First-principles data

## Ag(001)/Ta2B(101) (CuAl2 structure) stack
r2SCAN+rVV10 results
work of separation: 2.88 J/m²
work of adhesion (at most twice the metal's surface energy): 2.59 J/m²
contact angle: 0 degrees
spacing: 2.02 Å

## MnTiO3(01-12) (R-3) with a TiO2(112) (I41/amd) overlayer
r2SCAN+rVV10 results
work of separation: 1.92 J/m²
shortest distance across: 1.89 Å
interface dipole: 1.23 eV

## ScNiSb(110) (F-43m) with a CaTe(100) (Fm-3m) overlayer
r2SCAN+rVV10 results
work of separation: 0.81 J/m²
shortest distance across: 2.73 Å
interface dipole: -0.75 eV

## BaTiO3(100) (Amm2) with a BaNb7O9(001) (P4/mmm) overlayer
r2SCAN+rVV10 results
remark: this method failed a lab check: work of separation
work of separation: 3.00 J/m²

## Sr2NBr(10-11) (R-3m) with a Cu2MgSiS4(110) (Pmn21) overlayer
r2SCAN+rVV10 results
work of separation: 0.61 J/m²
shortest distance across: 2.01 Å
interface dipole: 0.85 eV

## I-42d AgInTe2(110) on P-4m2 CdZnTe2(100) [zincblende (110)]
r2SCAN+rVV10 results
work of separation: 0.76 J/m²
shortest distance across: 2.61 Å
interface dipole: -0.02 eV

## MgWO4(110) (P2/c) with a BaGeF6(01-12) (R-3m) overlayer
r2SCAN+rVV10 results
work of separation: 1.32 J/m²
shortest distance across: 2.03 Å
interface dipole: -1.04 eV

## Au(001) on ThO2(111) (fluorite structure)
r2SCAN+rVV10 results
remark: this method failed a lab check: a work of adhesion's change between two substrates
work of separation: 0.85 J/m²
work of adhesion (at most twice the metal's surface energy): 0.85 J/m²
contact angle: 113 degrees

## CuScS2(11-20) (P3m1) with a LiGa(110) (Fd-3m) overlayer
r2SCAN+rVV10 results
remark: this method failed a lab check: work of separation
work of separation: 1.17 J/m²

## Sc3InN(100) (Pm-3m) with an As(0001) (R-3m) overlayer
r2SCAN+rVV10 results
work of separation: 1.92 J/m²
shortest distance across: 2.55 Å
contact potential: 0.99 eV

## Cu(001)/Ni2B(112) (CuAl2 structure) stack
r2SCAN+rVV10 results
work of separation: 3.74 J/m²
work of adhesion (at most twice the metal's surface energy): 3.74 J/m²
contact angle: 32 degrees
spacing: 1.29 Å

## ZnF2(110) (P42/mnm) with a 4H SiC(10-10) overlayer
r2SCAN+rVV10 results
work of separation: 2.57 J/m²
shortest distance across: 1.62 Å
interface dipole: -0.74 eV